Compound & Case & Theory & Remark & Result \\
\hline
bare Rh(111) surface & ordered monolayer of the alcohol C10H5F17O (R-OH → RO* + ½ H2, R = 1H,1H,2H,2H-perfluorodecyl), packing density 2.68 molecules/nm², 1 per supercell & r2SCAN+rVV10 on rev-vdW-DF2 geometries & not checked against measurements & energy change per molecule on reaction of the gas with the uncoated surface (negative if energy is released) -1.26 eV; bare-substrate work function 5.24 eV \\
bare Au(111) & ordered monolayer of the carboxylic acid C12H25NO2 (R-COOH → RCOO* + ½ H2, R = 11-aminoundecyl), 4.58 molecules per nm², 1 per cell & rev-vdW-DF2 & not checked against measurements; without the herringbone reconstruction & energy change per molecule on reaction of the gas with the uncoated surface (negative if energy is released) -0.69 eV; SAM formation energy per area vs the unfunctionalized surface and gas-phase precursor (favorable when negative) -3.2 eV/nm²; bare-substrate work function 5.44 eV \\
bare Co(0001) surface & ordered monolayer of the alkyne C12H5F17 (R-C≡CH → RCC* + ½ H2, R = 1H,1H,2H,2H-perfluorodecyl), packing density 2.72 molecules/nm², 1 per supercell & rev-vdW-DF2 & not checked against measurements & energy change per molecule on reaction of the gas with the uncoated surface (negative if energy is released) -2.83 eV; SAM formation energy per area vs the unfunctionalized surface and gas-phase precursor (favorable when negative) -7.7 eV/nm²; bare-substrate work function 5.23 eV \\
HfO$_{2}$($\bar{1}$11) (monoclinic, clean surface) & ordered monolayer of the carboxylic acid C8H8O2 (R-COOH → RCOO* + H*, R = benzyl, H* on a surface anion), packing density 4.58 molecules/nm², 2 per supercell & optB88-vdW on rev-vdW-DF2 geometries & not checked against measurements & energy change per molecule on reaction of the gas with the uncoated surface (negative if energy is released) -2.57 eV \\